First-principles data

Crystal & Case & Method & Remark & Core-level N 1s binding-energy shift (relative to N bonded to 2 H and C in gaseous MeNH2) [eV] \\
\hline
α-cristobalite SiO₂(101) with 4.9 Q³ silanols/nm² & N atom (in CH4Cl2HfN; bonded to H, C and Hf; accepting an H bond from O) of the adsorbed product of the step O-HfCl3* + MeNH2 → O-HfCl2(NHMe)* + HCl (earlier: HfCl4 binds at O-H and loses Cl as HCl), surface coverage 0.61 nm⁻² & HSE06 ΔSCF on r²SCAN+rVV10 geometries & not checked against measurements; the product may have lower forms & -1.29 \\